Computed values

crystal, space group, case, method, remark, result
Pb4H6Cl10Si4, No. 2, under an applied pressure of 3 GPa, GLLB-SC, doubtful, hole effective mass m_h* harmonically averaged over directions 0.855 mₑ
Co3CuAl3, No. 160, -, SevenNet-0 (machine-learned potential), -, K_0 129 GPa
C23H25NO4, No. 2, under an applied pressure of 2 GPa, r²SCAN+D3(BJ), without LO-TO splitting, maximum zone-center phonon frequency (no LO-TO splitting) 3257 1/cm
C2H4P4, Cc, at 1.5 GPa, rVV10, -, theoretical VBM–CBM gap 1.0 eV
CaAgAs, No. 187, -, DFT-r2SCAN, -, density 5.353 g/cc; average nearest-neighbor distance ⟨d_NN⟩ 2.784 Å; lattice constant a 4.399 Å; unit-cell parameter c 4.125 Å; shortest interatomic distance involving Ag 2.540 Å
HfSn3S6Se2, No. 156, under biaxial strain of -1.5% in the (10-10) plane, rev-vdW-DF2, doubtful: the gap is so narrow that the bands may be crossed or inverted, theoretical VBM–CBM gap 0.1 eV
PdFeO2, No. 166, with the lattice vectors of PdCoO2, DFT-HSE06, "doubtful: the run may have ended in a false, metastable or unconverged electronic or spin state", mean density of states in a window of roughly ±0.2 eV centred on E_F 0.067 states/eV per atom; DOS spin polarization near E_F -17.32 %; maximum spin magnetic moment on a single atom 1.049 Bohr magnetons
SbSO, No. 139, -, DFT-PBEsol, -, mean density of states in a window of roughly ±0.2 eV centred on E_F 0.100 states/eV per atom
TaNbVN3, No. 156, under biaxial strain of +1.5% in the (0001) plane, WC, -, mean density of states in a window of roughly ±0.2 eV centred on E_F 0.152 states/eV per atom; strain energy 10.17 meV per atom; mean in-plane normal stress in the tension-positive convention 10.86 GPa
Sc3As2Bi, No. 194, -, DFT-r2SCAN, -, mean density of states in a window of roughly ±0.4 eV centred on E_F 0.289 states/eV per atom
Cr2TiTa2C5, No. 160, -, DFT-PBEsol, -, magnetic moment per atom 0.3 μB/atom
Zr2HgGa, No. 123, -, TM, -, mean density of states in a window of roughly ±0.2 eV centred on E_F 0.750 states/eV per atom; ⟨v_F⟩ 3.962 10⁵ m/s